Computed values

r2SCAN predicts that CsGeSb (P3m1) has a lowest optical-branch frequency at the BZ center (negative for an imaginary mode) of 58.32 cm^-1. HISS predicts that KNa2BiBr6 (R3) (-0.8% biaxial strain parallel to (0001)) has a lowest optical-branch frequency at the BZ center (negative for an imaginary mode) of 43.18 cm^-1. PBEsol predicts that ordered In0.25Ga0.75P0.5Sb0.5 (R3m) (at the lattice parameters of InGa3As2Sb2) has a lowest optical-branch frequency at the BZ center (negative for an imaginary mode) of 32.13 cm^-1. B3LYP gives PbGaAlO4 (P4/nbm) a lowest optical-branch frequency at the BZ center (negative for an imaginary mode) of -87.95 cm^-1.